{"formula": "Sc3VO6", "sg": "Ia-3", "xc": "DFT-r2SCAN", "density [g/cm^3]": 4.07, "energy relative to competing phases [meV per atom]": 21, "cohesive energy of the solid [eV per atom]": 6.91}
{"formula": "intermetallic La3Mg3Ru2", "sg": "C2/m, monoclinic", "xc": "r2SCAN+rVV10", "density [g/cm^3]": 5.65, "energy relative to competing phases [meV per atom]": 49, "cohesive energy of the solid [eV per atom]": 4.11, "density of states at the Fermi energy [per eV per atom]": 0.80}
{"formula": "La2NiO4 (lanthanum nickel oxide)", "sg": "Cmce, orthorhombic", "xc": "r2SCAN+U", "density [g/cm^3]": 6.96, "energy relative to competing phases [meV per atom]": 10, "experiment": "La2NiO4 (Fmmm): density 7.02 g/cm³ (powder, 298 K, from literature cell parameters, X-ray density)"}
{"formula": "Zn7Ta8VO28", "sg": "P1", "xc": "PBE0", "density [g/cm^3]": 7.22, "energy relative to competing phases [meV per atom]": 20}